Computed values

H-transfer step from adsorbed AlH₂ to the Ru(0001) surface, AlH₂* → AlH* + H*
functional: harmonic transition-state theory on optB88-vdW//rev-vdW-DF2
remark: the same calculation in rev-vdW-DF2 missed its lab check on barriers
log10 of the forward rate coefficient in s⁻¹ at 200 °C: 13.0
log10 of the forward rate coefficient in s⁻¹ at 300 °C: 13.1
log10 of the forward rate coefficient in s⁻¹ at 400 °C: 13.1
lg(k_rev/s⁻¹) at 300 °C, site-normalised, unit coverages: 13.0

the reaction MoCp(NH)* → MoCpN* + H* on Mo/N-terminated β-Mo2N(001)
functional: harmonic transition-state theory on r2SCAN+rVV10//rev-vdW-DF2
remark: the same calculation in rev-vdW-DF2 missed its lab check on barriers
log10 of the forward rate coefficient in s⁻¹ at 200 °C: 1.6
log10 of the forward rate coefficient in s⁻¹ at 300 °C: 3.7
log10 of the forward rate coefficient in s⁻¹ at 400 °C: 5.1
lg(k_rev/s⁻¹) at 300 °C, site-normalised, unit coverages: 6.1